Simulation summary

HSE06-D3(BJ)//r²SCAN+rVV10 with a ωB97M-V cluster correction run on OH-terminated SiO₂(101) (α-cristobalite, single silanols, 4.9 OH nm⁻²), etch step (*CH2)2(*O)SiF + HCl(g) → (*CH2)2SiClF + *OH (HCl breaking the Si-O back bond; CH2 in place of two of the site's O neighbours), 1.63 nm² cell (remark: r2SCAN+rVV10 missed its lab check on barriers; a higher saddle may lie on the way; the saddle covers only a later part of the step; the saddle covers only part of the step) finished: activation barrier (from the adsorbed state) = 2.05 eV, transition-state energy (relative to the separated reactants) = 1.55 eV, reverse barrier = 1.10 eV
PBE0-D3(BJ)//ωB97X-D3(BJ) run on dissociation of an isolated AsO(OH)₂ molecule into As(OH)₂ and O⁻ upon capture of a free electron (remark: not checked against measurements) finished: thermochemical threshold energy at 0 K = 2.20 eV
transition-state theory on ωB97M-V//r²SCAN+rVV10 run on hydroxylated (1̄11) surface of monoclinic ZrO₂, with 4.5 bridging OH groups per nm², reaction C4H9S* + H* → BuSH at a full inhibitor layer of butanethiol (bound by BuSH + OH* → C4H9S* + H2O; 3.0 per nm²), 1.33 nm² cell (remark: r2SCAN+rVV10 missed its lab check on layers' densities and losses; the loss may only thin the layer) finished: log10 of the net rate per site in s⁻¹, ignoring competing reactions (150 °C) = -5.0, log10 of the net rate per site in s⁻¹, ignoring competing reactions (250 °C) = -0.5, log10 of the net rate per site in s⁻¹, ignoring competing reactions (350 °C) = 2.5, log10 of the net rate per site in s⁻¹, ignoring competing reactions (450 °C) = 4.7
RPBE run on HCHO adsorbate on the clean (0001) surface of ruthenium, coverage 0.99 per nm², intact finished: shortest bond from adsorbate C to surface Ru = 2.15 Å
ωB97M-V//r²SCAN+rVV10 run on amorphous Si₃N₄ with surface densities of 4.3 NH₂ and 4.3 NH per nm², reaction N-H* + Ru(dmpd)2 → N-Ru(dmpd)* + Hdmpd (Ru(dmpd)2 = bis(2,4-dimethylpentadienyl)ruthenium) at a full inhibitor layer of acetic acid (bound by AcOH + NH2* → C2H3O2* + NH3; 4.3 per nm²), less one molecule per cell,, 1.16 nm² cell (remark: not checked against measurements; its edge-sharing tetrahedra may be unusually reactive; one patch of a glass that a learned potential made; the slab has a lower form) finished: reaction energy (from the separated reactants to the separated products) = 1.12 eV
G0W0@r²SCAN + r²SCAN relaxation energies run on alpha-quartz GeO₂, Ru_Ge (remark: less sure for a partly filled d or f shell; a charge may not be stable; the host's gap may be too narrow; not converged with the cell's size; not checked against measurements) finished: transition level above valence band (0/-1) = 5.58 eV
DD-PBE0 run on peroxide center from intrinsic hole trapping (q = +2) in amorphous indium-gallium-zinc oxide with a metal atom ratio of 4:2:3, on atoms within a few Å of an O site at the top of the valence band, originally bonded to In at 2.10 Å, In at 2.11 Å, In at 2.17 Å, Zn at 2.34 Å (remark: a learned potential made the glass; not checked against measurements, and a related check on crystals missed; a single hole may be bound too weakly; one site in one model) finished: effective correlation energy U = -0.47 eV
scalar-relativistic r²SCAN run on Ca + Xe system (two neutral atoms in free space), lowest electronic state found, relative to the separate atoms (remark: not checked against measurements) finished: interaction energy (0.6 Å apart) = 1054.5 eV, interaction energy (0.7 Å apart) = 635.7 eV, interaction energy (0.8 Å apart) = 411.0 eV, interaction energy (0.9 Å apart) = 279.7 eV, interaction energy (1 Å apart) = 195.5 eV, interaction energy (1.1 Å apart) = 136.4 eV
r²SCAN run on interstitial Ta in amorphous WSi₂, relaxed from the largest voids, mean over sites (remark: not checked against measurements; a learned potential made the glass) finished: solution energy (against bulk Ta) = -0.47 eV
rev-vdW-DF2//r²SCAN+rVV10 run on otherwise clean Si(001)-2×1 with rebonded SB steps, reaction Cl* + H* → HCl(g) (recombinative desorption) at the two atoms of the upper terrace's last dimer (Si-Cl and Si-H), 4.73 nm² cell (remark: not checked against measurements; a structure isn't fully relaxed; its electronic state is in doubt; other bonds change too; the steps were kept buckled, though a level form with spins is lower in some methods) finished: desorption energy of the gaseous product = 0.07 eV
r²SCAN+rVV10 run on a free-standing (-111) film of 5 cation layers cut from monoclinic (P21/c) Hf0.5Zr0.5O2, Hf and Zr in alternate planes, with 1 H2O taken up on each face per 44 Å² cell (remark: not checked against measurements; sensitive to the arrangement of H) finished: mean cation Bader charge in cation layer 1 (counted from the face with the higher vacuum level) = 2.66 e, mean cation Bader charge in cation layer 2 (counted from the face with the higher vacuum level) = 2.67 e, mean cation Bader charge in cation layer 3 (counted from the face with the higher vacuum level) = 2.66 e, mean cation Bader charge in cation layer 4 (counted from the face with the higher vacuum level) = 2.66 e, mean cation Bader charge in cation layer 5 (counted from the face with the higher vacuum level) = 2.65 e
LAK on r²SCAN geometries run on In₂O₃:Cl (Ia-3, 4.17% of O sites, [Cl] = 1.9×10²¹ cm⁻³), periodic array of neutral dopants, at the undoped r2SCAN lattice, no spin-orbit coupling (remark: not checked against measurements) finished: number of free electrons per dopant = 1
r²SCAN+rVV10 run on polar o-phase of HfO₂ (Pca2₁), (101) film at +2% biaxial strain, uniform polarization reversal with the polar and spacer layers swapping roles (remark: not checked against measurements) finished: spontaneous polarization (half the charge switched along c) = 48.7 μC/cm², spontaneous polarization (normal to the film) = 34.4 μC/cm²
GGA-PBEsol run on interstitial O in a stack of amorphous Al2O3 between TaN(001) electrodes with 4.8 more O per nm², 3.3 Å inside the electrode from interface 1, 8.0×10¹³ per cm² (remark: one site in one model) finished: Bader charge of the O atom = -1.23 e
ωB97M-V//ωB97X-D3(BJ) run on gaseous GeMe(OMe)2, name: dimethoxo(methyl)germanium finished: root-mean-square radius of the orbital emptied by vertical ionization = 1.8 Å
r²SCAN+rVV10 run on slab of hexagonal wurtzite Al₀.₆₇Sc₀.₃₃N(0001) in contact on both sides with the (0001) surface of short-circuited ruthenium electrodes, 6 cation planes thick, ordered alloy with zigzag chains of the rarer cation, hcp Ru strained to fit the film, abrupt single-domain model, at the interface that the polarization points away from (remark: not checked against measurements) finished: distance from the film's outermost cations to the electrode's first plane = 2.56 Å, buckling of the electrode's first plane = 0.21 Å, Bader charge of the nearer half of the electrode = 2.07 e/nm², mean Bader charge of the film's outermost N = -1.92 e, greatest height of the film's N beyond its outermost cations = 0.81 Å
rev-vdW-DF2 run on SiBrI adsorbed on Si-terminated C49-TiSi2(021) (axes a < c < b) (remark: this method missed its lab check) finished: formation energy (against HBr(g), SiH4(g), HI(g) and H2(g)) = -2.43 eV
ωB97M-V//ωB97X-D3(BJ) run on the gas-phase dissociation NHCl⁺ → NCl + H⁺ (remark: not checked against measurements; a ground state's spin is unsure) finished: dissociation energy at 0 K = 6.31 eV
r²SCAN + spin-orbit coupling + Boltzmann transport with a constant mean free path run on Zn₂SrGe₂ (space group I4/mmm, No. 139), r2SCAN structure (remark: the same calculation in r2SCAN missed its lab check) finished: apparent carrier density from the size of the mean Hall coefficient at 295 K = 1.55 ×10²² cm⁻³, Hall mobility at 295 K per nm of mean free path = 1.33 cm²/(V s)
PBE0-D3(BJ)//ωB97X-D3(BJ) run on dissociation of an isolated IrBr(CO)₃ molecule into Ir(CO)₃ and Br⁻ upon capture of a free electron (remark: not checked against measurements) finished: thermochemical threshold energy at 0 K = 0.21 eV
scalar-relativistic MP2 run on V + Re system (two neutral atoms in free space), lowest electronic state found, head-on collision, by centre-of-mass energy (remark: not checked against measurements) finished: distance of closest approach (at 300 eV) = 0.835 Å, distance of closest approach (at 1000 eV) = 0.628 Å, distance of closest approach (at 3000 eV) = 0.4518 Å
ωB97M-V//ωB97X-D3(BJ) run on Br⁺ elimination from IrBr(CO)₃⁺ in vacuum to yield Ir(CO)₃ (remark: not checked against measurements) finished: dissociation energy at 0 K = 6.38 eV
RPBE//rev-vdW-DF2 run on the reaction Co(CH3CH(CH3)NCHCHNC(CH3)CH3)(iPr-dad)* → Co(iPr-dad)* + CH3CH(CH3)NCHCHNC(CH3)CH3* on Al/Co-terminated CoAl(110), iPr-dad: 1,4-diisopropyl-1,4-diazabutadiene (remark: this method puts whole depositions too far uphill; the program warned about an electronic state) finished: reaction energy (each species adsorbed separately) = -0.65 eV
r²SCAN+rVV10 run on hydrogenated amorphous SiCN with 39 atomic percent hydrogen (simulated as Si₃₆N₂₂C₂₈H₅₄), reaction Si-H + H2 → Si-H + H2 of one molecule with one Si-H bond, at one 1.5 Å bond picked as typical, with the attacked Si bonded to 1 H, 1 N and 2 C, and the leaving H to 1 Si, at the transition state (remark: the glass is a bond-switching model; other bonds change too) finished: imaginary wavenumber with the rest of the glass held still = 1340 cm-1, distance from the attacked Si to the leaving H = 1.81 Å, distance from the attacked Si to the molecule's attacking H = 1.75 Å, distance from the molecule's attacking H to the transferred H = 1.09 Å, distance from the leaving H to the transferred H = 1.02 Å